Q: What does r2SCAN+rVV10 give for monolayer ZrSe2 stacked on monolayer SnS2?
A: The adhesion energy is 13.0 meV/Å², the vdW gap width is 3.39 Å and the interface dipole is 0.0418 eV.

Q: What does r2SCAN+rVV10 give for Fm-3m Ag(111) on R3m KBrO3(11-20) (remark: this method failed a lab check: work of separation)?
A: The W_sep is 0.388 J/m².

Task: estimate the r2SCAN+rVV10 result for cubic Li2AgSb(110)/tetragonal CuGaS2(101).
Answer: W_sep 0.946 J/m², shortest nearest-neighbor distance across the interface 2.25 Å and interface dipole -1.30 eV

Q: What does r2SCAN+rVV10 give for Fm-3m HfN(100) on Fm-3m NbN(100)?
A: The W_sep is 3.65 J/m², the shortest nearest-neighbor distance across the interface is 2.13 Å and the Φ(HfN) − Φ(NbN) is -1.08 eV.

Task: estimate the r2SCAN+rVV10 result for cubic Al(100)/orthorhombic Ru4Si3(001).
Answer: W_sep 3.26 J/m², shortest nearest-neighbor distance across the interface 2.40 Å and Φ(Al) − Φ(Ru4Si3) -0.321 eV

Q: What does r2SCAN with HSE06 band edges give for AlSb(001) with a Ru overlayer (remark: this method failed a lab check: a barrier's change between two contacts on one III–V crystal; this method failed a lab check: a barrier's change between two nitrides or other such compounds on Si or Ge)?
A: The Schottky barrier height for electrons is 0.914 eV and the Schottky barrier height for holes is 0.657 eV.

Task: estimate the r2SCAN+rVV10 result for Ga2SbAs (I-42d).
Answer: r2SCAN+rVV10 work of adhesion Wad with Mg(0001) 1.05 J/m², interfacial energy γ with the magnesium (0001) surface calculated using r2SCAN+rVV10 0.41 J/m² and Wad/W_coh with Mg(0001) (r²SCAN+rVV10) 0.741

Q: What does DFT (r2SCAN) give for Ga2AsSb(110) with a ZrSi2 overlayer?
A: The interfacial energy is 0.692 J/m².

Q: What does r2SCAN+rVV10 give for rhombohedral KNdS2(0001)/cubic BaSnO3(100), lattice match 2?
A: The W_sep is 0.715 J/m², the shortest nearest-neighbor distance across the interface is 2.71 Å and the interface dipole is -2.46 eV.

Task: estimate the r2SCAN+rVV10 result for the Re(10-10)/1L-HfSe2 contact.
Answer: unrelaxed work of adhesion 1.74 J/m², height of the monolayer above the substrate surface 1.95 Å, contact work function 4.82 eV and change in vacuum level upon adsorption of the 2D material -0.0585 eV

Q: What does r2SCAN+rVV10 with HSE06 band edges give for a film of cubic Gd2O3(110) on cubic GaSb(110) (remark: 4f levels left out)?
A: The Ev(Gd2O3) - Ev(GaSb) is -2.52 eV and the Ec(Gd2O3) - Ec(GaSb) is 2.26 eV.

Task: estimate the r2SCAN+rVV10 result for hexagonal Zr(10-11)/cubic MgAl2O4(110), lattice match 2 (remark: this method failed a lab check: work of separation).
Answer: W_sep 2.10 J/m²

Q: What does r2SCAN+rVV10 give for orthorhombic BaMgF4(010)/cubic MgO(100)?
A: The W_sep is 0.703 J/m², the shortest nearest-neighbor distance across the interface is 2.04 Å and the interface dipole is -0.261 eV.

Q: What does r2SCAN+rVV10 with HSE06 band edges give for a film of monoclinic GdTaO4(010) on trigonal BaMg2P2(0001) (remark: 4f levels left out)?
A: The Ev(GdTaO4) - Ev(BaMg2P2) is -4.13 eV and the Ec(GdTaO4) - Ec(BaMg2P2) is -0.286 eV.

Task: estimate the r2SCAN+rVV10 result for trigonal Ta2C(01-11)/cubic RuAl(100), lattice match 2.
Answer: W_sep 5.85 J/m², shortest nearest-neighbor distance across the interface 2.07 Å and Φ(Ta2C) − Φ(RuAl) -0.115 eV

Task: estimate the r2SCAN+rVV10 with HSE06 band edges result for a film of rhombohedral RbLuO2(10-14) on cubic NaF(100).
Answer: Ev(RbLuO2) - Ev(NaF) 3.69 eV and Ec(RbLuO2) - Ec(NaF) 0.0223 eV

Task: estimate the r2SCAN+rVV10 with HSE06 band edges result for cubic ThGe(100) on top of orthorhombic LiC(112) (remark: this method failed a lab check: a barrier's change between two metals on one substrate).
Answer: Schottky barrier height for electrons 0.707 eV and Schottky barrier height for holes 3.94 eV

Task: estimate the r2SCAN+rVV10 result for Pnnm NiSb2(101) on R-3m CuAlO2(01-12).
Answer: shortest nearest-neighbor distance across the interface 2.91 Å and interface dipole 0.156 eV

Q: What does r2SCAN+rVV10 with HSE06 band edges give for orthorhombic Mo2C(111) on top of orthorhombic OsSb2(010) (remark: this method failed a lab check: a barrier's change between two metals on one substrate)?
A: The Schottky barrier height for electrons is 0.0399 eV and the Schottky barrier height for holes is 0.845 eV.

Q: What does r2SCAN+rVV10 with HSE06 band edges give for Fm-3m Au(110) on Pnma GdScO3(001) (remark: this method failed a lab check: a barrier's change between two metals on one substrate; 4f levels left out)?
A: The Schottky barrier height for electrons is 4.34 eV and the Schottky barrier height for holes is 1.94 eV.

Q: What does an optimally tuned hybrid (PBE-based) give for alpha-aluminium oxide (R-3c, No. 167)?
A: The theoretical lowest direct band gap minus fundamental band gap from the optimally tuned hybrid is 0.00 eV, the tuned fraction of short-range exact exchange is 35.5 % and the Wannier spread Ω of the orbital used for tuning is 0.83 Å².

Task: estimate the r2SCAN+rVV10 result for P4/nmm ZrSiS(001) on P63/mmc BN(0001) (remark: this method failed a lab check: work of separation).
Answer: W_sep 0.338 J/m²

Q: What does r2SCAN+rVV10 give for cubic TiN(100)/orthorhombic KO(010), lattice match 2?
A: The shortest nearest-neighbor distance across the interface is 2.14 Å and the interface dipole is 2.69 eV.

Task: estimate the r2SCAN+rVV10 result for cubic Al(110)/monoclinic InGa3N4(010) [wurtzite (11-20)] (remark: this method failed a lab check: work of separation).
Answer: W_sep 2.06 J/m²

Q: What does r2SCAN+rVV10 with HSE06 band edges give for a film of orthorhombic ZrO2(100) on tetragonal Ba3SiO5(001)?
A: The Ev(ZrO2) - Ev(Ba3SiO5) is -2.23 eV and the Ec(ZrO2) - Ec(Ba3SiO5) is -1.67 eV.

Task: estimate the r2SCAN+rVV10 result for orthorhombic Ta5B6(010)/tetragonal Zr3GeO8(001).
Answer: shortest nearest-neighbor distance across the interface 1.49 Å

Task: estimate the r2SCAN+rVV10 result for orthorhombic Cu3Sn(021)/orthorhombic Ni2Si(101).
Answer: W_sep 2.78 J/m², shortest nearest-neighbor distance across the interface 2.31 Å and Φ(Cu3Sn) − Φ(Ni2Si) -0.454 eV

Task: estimate the r2SCAN+rVV10 result for I4/mcm Nb5Si3(110) on R-3m Bi(01-12).
Answer: W_sep 2.37 J/m², shortest nearest-neighbor distance across the interface 2.69 Å and Φ(Nb5Si3) − Φ(Bi) -0.0528 eV

Q: What does r2SCAN with HSE06 band edges give for GaAs(001) with an Y overlayer (remark: this method failed a lab check: a barrier's change between two contacts on one III–V crystal; this method failed a lab check: a barrier's change between two nitrides or other such compounds on Si or Ge)?
A: The Schottky barrier height for electrons is 0.245 eV and the Schottky barrier height for holes is 0.981 eV.
When Y on GaAs is measured, the Schottky barrier for electrons is 0.71 eV (film, 1e+16 carriers per cm³, MOCVD-grown GaAs, metal deposited in UHV, I-V).

Task: estimate the r2SCAN+rVV10 with HSE06 band edges result for a film of cubic MgTe2(110) on orthorhombic Sb2Se3(100).
Answer: Ev(MgTe2) - Ev(Sb2Se3) 0.400 eV and Ec(MgTe2) - Ec(Sb2Se3) 0.802 eV

Task: estimate the r2SCAN+rVV10 with HSE06 band edges result for Pm-3m SrZrO3(100) on P63/mmc MoTe2(0001).
Answer: Ev(SrZrO3) - Ev(MoTe2) -1.07 eV and Ec(SrZrO3) - Ec(MoTe2) 2.57 eV

Q: What does r2SCAN+rVV10 give for TaN(10-10) [P-62m]/rhombohedral Ba3V2O8(0001) (remark: this method failed a lab check: work of separation)?
A: The W_sep is 2.42 J/m².